Computed values

DFT (PBEsol) gives HfN7Ti6 [I4/mmm, no. 139] a volume of 9.7 Å³/atom.
PBE+D3(BJ) predicts that Ga8SSe5Te2 [P3m1, no. 156] (-1% uniaxial deformation along [11-20]) has a hole mass (harmonic mean over directions) of 0.269 m_e, an energy relative to the unstrained cell of 0.720 meV/atom and a uniaxial stress, positive in tension of -0.830 GPa.